[r2SCAN] monoclinic Y2TiRh2 (C2/c): plasma frequency = 1.74 eV, √⟨v_F²⟩ = 1.77 ×10⁵ m/s, product of electrical resistivity ρ and carrier mean free path λ = 31.6 ×10⁻¹⁶ Ω m², minimum plasma energy ħω_p = 1.57 eV, ħω_p (max) = 1.98 eV, resistivity × MFP along the best axis = 24.7 ×10⁻¹⁶ Ω m²
[r2SCAN] monoclinic La8IrIn2 (C2/m): plasma frequency = 2.30 eV, √⟨v_F²⟩ = 2.61 ×10⁵ m/s, product of electrical resistivity ρ and carrier mean free path λ = 25.9 ×10⁻¹⁶ Ω m², minimum plasma energy ħω_p = 1.82 eV, ħω_p (max) = 2.75 eV, resistivity × MFP along the best axis = 19.0 ×10⁻¹⁶ Ω m²
[r2SCAN] PdPt12Sn3 (P4/mmm): plasma frequency = 3.11 eV, √⟨v_F²⟩ = 2.48 ×10⁵ m/s, product of electrical resistivity ρ and carrier mean free path λ = 14.9 ×10⁻¹⁶ Ω m², minimum plasma energy ħω_p = 1.86 eV, ħω_p (max) = 3.58 eV, resistivity × MFP along the best axis = 11.7 ×10⁻¹⁶ Ω m²
[r2SCAN] tetragonal Ca2Pt4AuGe3 (P-4m2): plasma frequency = 4.49 eV, √⟨v_F²⟩ = 5.44 ×10⁵ m/s, product of electrical resistivity ρ and carrier mean free path λ = 13.9 ×10⁻¹⁶ Ω m², minimum plasma energy ħω_p = 3.48 eV, ħω_p (max) = 4.91 eV, resistivity × MFP along the best axis = 11.0 ×10⁻¹⁶ Ω m²